[DFT-PBE] monoclinic HfGeSiN₄ [Cm, #8], +1.2% biaxial strain in the (001) plane: elastic strain energy = 3.648 meV atom⁻¹, average in-plane stress (σxx + σyy)/2 (tensile > 0) = 4.285 GPa
[DFT-PBEsol] orthorhombic MgSiAs₂O₈ [Amm2, #38], +2% uniaxial strain along [010], other dimensions held: elastic strain energy = 3.420 meV atom⁻¹, uniaxial tensile stress (negative in compression) = 5.181 GPa
[PET-OMat-S+D3(BJ) (machine-learned potential)] orthorhombic BaPbZr₂O₆ [Pmm2, #25], +3% biaxial strain in the (010) plane, other dimensions held: elastic strain energy = 23.06 meV atom⁻¹, average in-plane stress (σxx + σyy)/2 (tensile > 0) = 7.310 GPa
[MACE-MPA-0 (machine-learned potential)] monoclinic Pt₃NiGeSi₃ [Pm, #6], -2% uniaxial strain along [100]: elastic strain energy = 3.115 meV atom⁻¹, uniaxial tensile stress (negative in compression) = -3.488 GPa
[rev-vdW-DF2] monoclinic AlB₃N₄ [Pm, #6], -2% uniaxial strain along [100]: elastic strain energy = 3.954 meV atom⁻¹, uniaxial tensile stress (negative in compression) = -7.810 GPa
[PET-OMAD-S (machine-learned potential)] orthorhombic TaNb₃O₈ [Cmmm, #65], +5.4% shear strain between [010] and [100]: elastic strain energy = 3.888 meV atom⁻¹, tangential stress = 1.897 GPa
[DFT (LDA)] hexagonal TiMoS₄ [P6̄m2, #187], +1.5% uniaxial strain along [1-100]: elastic strain energy = 2.244 meV atom⁻¹, uniaxial tensile stress (negative in compression) = 2.717 GPa
[rigid-ion Morse (force field)] monoclinic SnSi₂O₆ [C2, #5], +2.4% biaxial strain in the (100) plane (remark: doubtful: it relaxed to a cell whose proportions differ from the given one's by over 8%): elastic strain energy = 2.288 meV atom⁻¹, average in-plane stress (σxx + σyy)/2 (tensile > 0) = 0.957 GPa
[PET-OMAD-S (machine-learned potential)] trigonal Ga₂NP [P3m1, #156], +1.5% biaxial strain in the (0001) plane: elastic strain energy = 4.176 meV atom⁻¹, average in-plane stress (σxx + σyy)/2 (tensile > 0) = 2.904 GPa
[PET-OMat-S+D3(BJ) (machine-learned potential)] alpha-Zr₂N₂S, +2.4% biaxial strain in the (11-20) plane: elastic strain energy = 13.64 meV atom⁻¹, average in-plane stress (σxx + σyy)/2 (tensile > 0) = 6.232 GPa
[MS2] trigonal SnPb₂Si₃Ge₆ [P31m, #157], -2.4% biaxial strain in the (0001) plane (remark: doubtful): elastic strain energy = 13.21 meV atom⁻¹
[DFT-PBEsol] tetragonal Cu₄CdZnSn₂S₈ [P4̄2m, #111], -1% biaxial strain in the (001) plane: elastic strain energy = 1.118 meV atom⁻¹, average in-plane stress (σxx + σyy)/2 (tensile > 0) = -0.837 GPa